First-principles data

Crystal; Symmetry; Functional; Remark; Net moment [μB/atom]
CsGaSnTe4; P4/nbm; r2SCAN+rVV10; -; 0.00
cubic In3S4; I-43d; r²SCAN; -; 0.00
cubic Sn17Ge6; I-43m; r²SCAN; -; 0.00
Cu2Pd3O8; Cmmm; r2SCAN+U; -; 0.00
tetragonal ordered CdGe0.5Si0.5As2; I-4; HSE06+D3; -; 0.00
cubic InPS; P213; r²SCAN; -; 0.00
hexagonal Tc2Y; P63/mmc; r²SCAN; -; 0.00
hexagonal ordered ScSe0.5S0.5; P63/mmc; GGA-PBEsol; -; 0.00
trigonal Os2ThP2; P3221; r²SCAN; -; 0.00
Hf2WB6; R-3m; r²SCAN; -; 0.00
beta-brass (ZnCu); Pm-3m; r2SCAN+rVV10; -; 0.00
monoclinic TaK3O4; P2/c; r2SCAN+rVV10; -; 0.00
tetragonal SnCaN2; I41/amd; r2SCAN+rVV10; -; 0.00
cubic PdSbTe; P213; r2SCAN+rVV10; -; 0.00
NaSbO2; Cc; r2SCAN+rVV10; -; 0.00
monoclinic Ti2InO5; P2/m; revTPSS; -; 0.00
monoclinic ordered K0.5Na0.5NiO2; C2/m; r2SCAN+U; -; 0.00
orthorhombic TaAcO4; Pnma; r²SCAN; -; 0.00
tetragonal Ir2Mg3; I4/mmm; GGA-PBEsol; -; 0.00
orthorhombic Sc3As2Se; Immm; r²SCAN; -; 0.00
monoclinic Sn2BeZnCs4Te8; Cc; r2SCAN+rVV10; -; 0.00
monoclinic Sc2LuNdO6; P21/m; r²SCAN; 4f moments left out; 0.00
monoclinic SnSb2Te4; P2/m; r2SCAN+rVV10; -; 0.00
trigonal Bi3K2RbS6; P-3m1; r2SCAN+rVV10; -; 0.00